{"compound": "alpha-Si3N4", "space_group": "P31c", "system": "S at the N position, site 6c at 0.0 0.69 0.04", "method": "r²SCAN with HSE06 band edges", "unpaired electrons (charge +1)": 0.00, "unpaired electrons (charge -1)": 0.00, "unpaired electrons (charge -2)": 1, "unpaired electrons (charge -3)": 0.00}